Computed values

4H-SiC, defect pair of a substitutional vanadium impurity at the Si site and a Si-on-C antisite, 4H polytype, charge +3, Cs symmetry, local vibrational mode: the 3rd highest of 4, mostly of atoms other than the defect's Si, in a phonon gap by RPBE at r²SCAN's lattice (remark: its lab check passed, but had no case like this) → harmonic wavenumber 684 cm^-1
(0001)-oriented β-Si3N4 with 6.0 NH2 and 6.0 NH surface species per nm², band of the symmetric N-H stretch of weakly hydrogen-bonded NH2 bonded to Si (6 modes per cell) at the reacting site before the step N-H* + HfBr4 → N-HfBr3* + HBr, computational cell 1.5 nm² in area by rev-vdW-DF2 (remark: such values missed their lab check in r2SCAN+rVV10) → mean harmonic wavenumber weighted by IR intensity 3392 cm^-1
low-cristobalite SiO2(101) (single-silanol coverage: 4.9 nm⁻²), band of the antisymmetric Si-O stretch of O bonded to two Si (one mode per cell) at the reacting site before the step O-SiMe3* + AlMe3 → O-AlMe2* + SiMe4 (earlier: SiMe3(NMe2) binds at O-H and loses NMe2 as HNMe2), computational cell 1.6 nm² in area by DFT-PBEsol (remark: such values missed their lab check in r2SCAN+rVV10) → harmonic wavenumber 1056 cm^-1
zinc-blende BAs, H–Si defect pair (H_i–Si_As), charge 0, Cs symmetry, local vibrational mode: the 2nd highest of 9 by PBEsol at r²SCAN's lattice → ω_harm (64-site cell, 1 k-point) 1212 cm^-1
alpha-CaF2, vacancy–O defect pair (Va_F–O_F), charge +1, C2v symmetry, local vibrational mode: the only one by PBEsol at r²SCAN's lattice (remark: may lie within the host's longitudinal optical band) → harmonic wavenumber 429 cm^-1
hydroxylated (-111)-oriented monoclinic HfO2 surface with 2.3 × 10¹⁴ terminal and 2.3 × 10¹⁴ bridging OH per cm², band of the O-H stretch of OH bonded to Hf (one mode per cell) at the reacting site before the step O-H* + InMe3 → O-InMe2* + CH4, computational cell 1.3 nm² in area by DFT-PBEsol (remark: such values missed their lab check in r2SCAN+rVV10) → harmonic wavenumber 3704 cm^-1
hydroxylated α-Al2O3(0001), with 15.3 bridging OH per nm², band of the skeletal bend at C bonded to O and Ru (mixed with the skeletal bend at Ru bonded to six C and O; the lower in wavenumber of 2 such; one mode per cell) at the reacting site after the step Ru(chd)(CO)3 → Ru(chd)(CO)2* + CO (chd = 1,3-cyclohexadiene), 1.4 nm² cell by rev-vdW-DF2 (remark: such values missed their lab check in r2SCAN+rVV10; the product may have lower forms; less sure, as it couples to atoms that were held) → harmonic wavenumber 422 cm^-1
O/Ru(0001) at θ = 1/4 ML, hcp hollow sites, (2×2), band of the rock of CH3 bonded to C (mixed with the twist of CH2 bonded to C and Zn; the 3rd highest in wavenumber of 4 such; 3 modes per cell) at the reacting site after the step ZnEt2 → ZnEt* + Et*, computational cell 1.0 nm² in area by r²SCAN+rVV10 (remark: such values missed their lab check in r2SCAN+rVV10; the product may have lower forms) → mean harmonic wavenumber weighted by IR intensity 944 cm^-1, harmonic frequency of the deuterated isotopologue (D replacing H) 693 cm^-1
2H-AlN, C–C defect pair (C_N–C_N), charge +3, Cs symmetry, local vibrational mode: the only one, mainly a stretch of C-C by DFT-r2SCAN → harmonic wavenumber 1425 cm^-1, wavenumber ν̃ in the harmonic approximation with both defect C atoms labelled with C-13 instead of C-12 1369 cm^-1
slab of Si(001) with an otherwise unterminated 2×1 surface, band of the bend of SiH bonded to two Ge and Si (the higher in wavenumber of 2 such; one mode per cell) at the reacting site after the step SiH2* → SiH* + H* (bridging neighbouring atoms of two dimers in one row (Ge and Ge)), computational cell 2.4 nm² in area by DFT-PBEsol (remark: the product may have lower forms) → harmonic wavenumber 586 cm^-1
pristine Rh(111) slab, band of the antisymmetric C-H stretch of CH3 bonded to two Rh (one mode per cell) at the reacting site before the step Me* + H* → CH4 (earlier: CH4 dissociates at a bond to H), computational cell 1.0 nm² in area by r²SCAN+rVV10 (remark: such values missed their lab check in r2SCAN+rVV10) → harmonic wavenumber 3074 cm^-1, anharmonicity-corrected wavenumber (Morse model) 2939 cm^-1, harmonic frequency of the deuterated isotopologue (D replacing H) 2279 cm^-1
m-ZrO2, Si–Hf defect pair (Si_Zr–Hf_Zr), charge 0, C1 symmetry, local vibrational mode: the 3rd highest of 3 by HSE06 at r²SCAN's lattice (remark: its lab check passed, but had no case like this; the structure may be metastable in r2SCAN; may lie within the host's longitudinal optical band) → harmonic wavenumber 852 cm^-1
a-InGaZnO4 with 6.9 surface OH sites per nm², band of the Ga-O stretch of OH bonded to Ga (the higher in wavenumber of 2 such; one mode per cell) at the reacting site before the step O-H* + AlMe3 → O-AlMe2* + CH4, computational cell 1.2 nm² in area by DFT-PBEsol (remark: such values missed their lab check in r2SCAN+rVV10; one small patch, and a learned potential made the glass) → harmonic wavenumber 669 cm^-1
wurtzite GaN, S–Ca defect pair (S_N–Ca_Ga), charge 0, C3v symmetry, local vibrational mode: the highest of 2, 2-fold degenerate, in a phonon gap by DFT-r2SCAN (remark: its lab check passed, but had no case like this) → harmonic wavenumber 415 cm^-1, harmonic frequency with ³⁴S substituted for the defect's ³²S 407 cm^-1
diamond-cubic Ge in Fd-3m, Al on Ge's site next to interstitial Li, at the measured lattice, charge 0, C3v symmetry, local vibrational mode: the 2nd highest of 4, 2-fold degenerate by DFT-PBEsol → ω_harm (64-site cell, 1 k-point) 353 cm^-1
zinc-blende InP in F-43m, Be on In's site next to P on In's site, charge 0, Cs symmetry, local vibrational mode: the 3rd highest of 13 found about its light atoms by DFT-r2SCAN (remark: further local modes may be missing) → harmonic wavenumber 397 cm^-1, ω_harm (64-site cell, 1 k-point) 399 cm^-1
B4 ZnO, N–In defect pair (N_O–In_Zn), charge 0, C3v symmetry, local vibrational mode: the highest of 2, mainly a stretch of In-N by DFT-r2SCAN (remark: its lab check passed, but had no case like this) → harmonic wavenumber 646 cm^-1, harmonic frequency ω with nitrogen-15 substituted for the defect's nitrogen-14 atom 627 cm^-1
bare W(110), band of the symmetric W-O stretch of O bonded to C and two W (one mode per cell) at the reacting site after the step Ru(dmbd)(CO)3 → Ru(dmbd)(CO)2* + CO* (dmbd = 2,3-dimethylbutadiene), 1.1 nm² cell by DFT-PBEsol (remark: such values missed their lab check in r2SCAN+rVV10; the product may have lower forms) → harmonic wavenumber 420 cm^-1
cubic MgO (magnesium oxide) in Fm-3m, No. 225, substitutional B impurity at the Mg site, charge +1, C3v symmetry, local vibrational mode: the 3rd highest of 3 by DFT-r2SCAN (remark: its lab check passed, but had no case like this) → harmonic wavenumber 754 cm^-1, harmonic wavenumber ν̃ after ¹¹B → ¹⁰B isotope substitution of the defect boron atom 775 cm^-1
pristine Cu(111) slab, band of the rock of CH3 bonded to N (the 3rd highest in wavenumber of 3 such; one mode per cell) at the reacting site after the step SiMe3(NMe2) → SiMe3* + NMe2*, computational cell 0.9 nm² in area by rev-vdW-DF2 (remark: such values missed their lab check in r2SCAN+rVV10; the product may have lower forms) → harmonic wavenumber 1054 cm^-1
pristine Mo(110) slab, band of the antisymmetric Mo-O stretch of O bonded to three Mo (the lower in wavenumber of 2 such; one mode per cell) at the reacting site after the step OMe* → O* + CH3* (earlier: OMe is adsorbed alone), computational cell 1.1 nm² in area by DFT-PBEsol (remark: such values missed their lab check in r2SCAN+rVV10; the product may have lower forms) → harmonic wavenumber 357 cm^-1
β-Ga2O3, vacancy–Be defect pair (Va_O–Be_Ga), charge -1, at a 6-fold site of Ga and a 3-fold site of O, C1 but nearly Cs symmetry, local vibrational mode: the 2nd highest of 2 by DFT-r2SCAN (remark: its lab check passed, but had no case like this) → harmonic wavenumber 866 cm^-1
tetragonal TiSrO3, H–Mg defect pair (H_i–Mg_Ti), charge -1, Cs symmetry, local vibrational mode: the 3rd highest of 3, a bend or wag of H across its bond to O by HSE06 at r²SCAN's lattice (remark: the perfect host has unstable modes in r2SCAN) → harmonic wavenumber 979 cm^-1
bare Co(0001), band of the bend of CH bonded to two C and two Co (mixed with the bend of NH bonded to C and two Co; bend of CH bonded to two C; the higher in wavenumber of 2 such; one mode per cell) at the reacting site after the step aniline → NHPh* + H* (aniline dissociates at a bond to H), 0.8 nm² cell by r²SCAN+rVV10 (remark: such values missed their lab check in r2SCAN+rVV10; the product may have lower forms) → harmonic wavenumber 1280 cm^-1, harmonic frequency of the deuterated isotopologue (D replacing H) 1010 cm^-1
c-BN, B interstitial, charge 0, C2v symmetry, local vibrational mode: the 2nd highest of 3, mostly of atoms other than the defect's B by HSE06 at r²SCAN's lattice (remark: may lie within the host's longitudinal optical band) → harmonic wavenumber 1376 cm^-1
diamond (C), C–S defect pair (C_i–S_C), charge +2, C1 symmetry, local vibrational mode: the highest of 3 found about its light atoms, mainly a stretch of C-C by HSE06 at r²SCAN's lattice → harmonic wavenumber 1873 cm^-1
bare Al(111), band of the Hf-N stretch of N bonded to two C and Hf (mixed with the rock of CH3 bonded to N; 2 modes per cell) at the reacting site after the step Hf(NMe2)4 → Hf(NMe2)3* + NMe2*, 1.1 nm² cell by r²SCAN+rVV10 (remark: such values missed their lab check in r2SCAN+rVV10; the product may have lower forms) → mean harmonic wavenumber weighted by IR intensity 532 cm^-1, harmonic frequency of the deuterated isotopologue (D replacing H) 467 cm^-1